Computed values

Within r2SCAN on r2SCAN+rVV10 geometries, the N_O defect at the (11-20) 180° domain wall in R3c LiNbO3 (Y wall, defect charge -1 e, site (0.875, 0.25, 0.625) of the paraelectric rhombohedral parent cell, A_wall = 82 Å² per defect) (remark: not checked against measurements; uncorrected for its images' field, which can attract the wall) is found to have a barrier to the wall stepping through the defect in the more favourable direction of 0.185 eV, an Eb (wall step through the defect, harder direction) of 0.189 eV, a highest overall energy barrier for domain-wall motion past the defect in the easier direction of 0.296 eV and a ΔE_barrier for the DW to pass the defect, overall, harder direction of 0.297 eV.

Bi in place of Hf at the 180° domain wall on (010) in polar orthorhombic (Pca21) Hf0.5Zr0.5O2 (with the tetragonal pattern reversed and the polar layers in register, which is locally Pbca, cations ordered in planes that alternate along c, charge -1, defect at (0, 0, 0) of the non-polar parent's cell, one defect per 53 Å² of wall, wall moving with oxygen crossing the cation plane) was studied in LDA on r2SCAN+rVV10 geometries (remark: not checked against measurements; uncorrected for its images' field, which can attract the wall), where its barrier to the wall stepping through the defect in the more favourable direction equals 0.780 eV, its Eb (wall step through the defect, harder direction) equals 0.851 eV, its highest overall energy barrier for domain-wall motion past the defect in the easier direction equals 0.851 eV and its ΔE_barrier for the DW to pass the defect, overall, harder direction equals 0.914 eV.

Mg_Al at the 180° (21-30) domain wall in wurtzite AlN (wall: IDB*, kink spacing: 2½ cells, step: motion of these kinks, biaxial strain normal to polar axis: -2%, defect charge: -1, wall area per defect: 81 Å²) was studied in HSE06 on r2SCAN+rVV10 geometries (remark: not checked against measurements; uncorrected for its images' field, which can attract the wall), where its barrier to the wall stepping through the defect in the more favourable direction equals 1.129 eV, its Eb (wall step through the defect, harder direction) equals 1.139 eV, its highest overall energy barrier for domain-wall motion past the defect in the easier direction equals 1.412 eV and its ΔE_barrier for the DW to pass the defect, overall, harder direction equals 1.446 eV.

Within r2SCAN+rVV10, Y in place of Zr at the 180° domain wall on (100) in polar orthorhombic (Pca21) ZrO2 (with the tetragonal pattern reversed and the polar layers in register, charge -1, defect at (0, 0, 0) of the non-polar parent's cell, one defect per 51 Å² of wall, wall moving with oxygen crossing the cation plane) (remark: not checked against measurements; uncorrected for its images' field, which can attract the wall) is found to have a barrier to the wall stepping through the defect in the more favourable direction of 0.031 eV, an Eb (wall step through the defect, harder direction) of 0.162 eV, a highest overall energy barrier for domain-wall motion past the defect in the easier direction of 0.201 eV and a ΔE_barrier for the DW to pass the defect, overall, harder direction of 0.212 eV.